First-principles data

At the PBEsol level, Zn2LaBiO6 (R-3) (remark: doubtful) shows a reciprocal of the direction-averaged inverse hole effective mass of 1.466 mₑ.